Calculated properties

lone W atom on unsupported monolayer 1H-MoS$_2$ with one S vacancy on the upper face, under 2% in-plane biaxial tension by HSE06+rVV10 on r2SCAN+rVV10 geometries (remark: not checked against measurements) → ΔE‡ for downward passage through the sheet, relative to the landing site on the upper face 1.97 eV, E$_b$(bottom→top) through the sheet, referenced to the landing site 1.51 eV, energy barrier for passing through the monolayer from its lowest-energy site 2.25 eV
interstitial oxygen near the interface between amorphous HfO$_2$ and the underlying amorphous In$_3$GaZn$_2$O$_8$, 2.8 Å into the amorphous HfO2 from interface 1, bonded to 3 Hf + 1 O at charge +2, bonded to 3 Hf at charge -2, Fermi level at the VBM of amorphous In3GaZn2O8, against O2 molecules by r2SCAN meta-GGA (remark: one site in one model; includes a wider rearrangement of the stack; the defect moves or rebonds away from this site; not checked against measurements) → ΔH$_f$ (q = -2) 1.04 eV
wurtzite Al$_{0.67}$Sc$_{0.33}$N with 12.5% La on the cation sublattice, stress-free, one quasi-random Al26Sc16La6N48 cell, uniform polarization reversal through the layered hexagonal structure by r2SCAN+rVV10 → transition-state cell volume normalized per cation site 24.59 Å³, saddle-point c/a ratio 1.250, calculated E$_{gap}$ (at the transition state) 1.7 eV
amorphous Si$_3$N$_4$, surface groups: 4.3 NH$_2$/nm² + 4.3 NH/nm², reaction [C4H8O]* + Mo(CO)6 → [C4H8O]Mo(CO)5* + CO at a full inhibitor layer of butanal (bound by butanal → C4H8O*; 0.9 per nm²), 1.16 nm² cell by HSE06-D3(BJ)//r2SCAN+rVV10 (remark: not checked against measurements; its edge-sharing tetrahedra may be unusually reactive; one patch of a glass that a learned potential made; the slab has a lower form) → reaction energy from the separated reactants to the adsorbed products 1.38 eV